| formula | space group | theory | result |
|---|---|---|---|
| NbFe4B2 | Cmmm, No. 65 | DFT-r2SCAN | Vzz at the Nb nucleus 4.69 ×10²¹ V/m²; Nb-site field-gradient asymmetry parameter 0.71; magnitude of CQ(Nb) 36.3 MHz; highest NQR transition frequency for Nb 5.80 MHz; Vzz at the B nucleus -0.50 ×10²¹ V/m²; B-site field-gradient asymmetry parameter 0.01 |
| YFe | P6_3/mmc, No. 194 | r²SCAN+rVV10 | Vzz at the Y nucleus -0.35 ×10²¹ V/m²; Y-site field-gradient asymmetry parameter 0.00 |
| Ba4MgIr3O12 | R-3m, No. 166 | DFT-r2SCAN | Vzz at the Mg nucleus 0.24 ×10²¹ V/m²; Mg-site field-gradient asymmetry parameter 0.00; magnitude of CQ(Mg) 1.15 MHz; highest NQR transition frequency for Mg 0.344 MHz |
| orthorhombic ZnSnN2 | Pna2_1, No. 33 | DFT-r2SCAN | Vzz at the Zn nucleus -0.72 ×10²¹ V/m²; Zn-site field-gradient asymmetry parameter 0.67; magnitude of CQ(Zn) 2.13 MHz; highest NQR transition frequency for Zn 0.596 MHz; Vzz at the Sn nucleus -2.41 ×10²¹ V/m²; Sn-site field-gradient asymmetry parameter 0.12 |
| BaYAgSe3 | Cmcm, No. 63 | r²SCAN+rVV10 | Vzz at the Y nucleus 2.40 ×10²¹ V/m²; Y-site field-gradient asymmetry parameter 0.12 |
| CsRbSiTe2S | C2/m, No. 12 | r²SCAN+rVV10 | Vzz at the Cs nucleus 7.40 ×10²¹ V/m²; Cs-site field-gradient asymmetry parameter 0.69; magnitude of CQ(Cs) 0.613 MHz; highest NQR transition frequency for Cs 0.125 MHz; Vzz at the Rb nucleus 3.12 ×10²¹ V/m²; Rb-site field-gradient asymmetry parameter 0.25 |
| LiGeBr3 | R3c, No. 161 | r²SCAN+rVV10 | Vzz at the Li nucleus 0.023 ×10²¹ V/m²; Li-site field-gradient asymmetry parameter 0.00; magnitude of CQ(Li) 0.022 MHz; highest NQR transition frequency for Li 0.011 MHz; Vzz at the Ge nucleus -4.52 ×10²¹ V/m²; Ge-site field-gradient asymmetry parameter 0.00 |
| CaNi2Ga2 | I4/mmm, No. 139 | DFT-r2SCAN | Vzz at the Ca nucleus -1.22 ×10²¹ V/m²; Ca-site field-gradient asymmetry parameter 0.00; magnitude of CQ(Ca) 1.21 MHz; highest NQR transition frequency for Ca 0.258 MHz; Vzz at the Ni nucleus -2.12 ×10²¹ V/m²; Ni-site field-gradient asymmetry parameter 0.00 |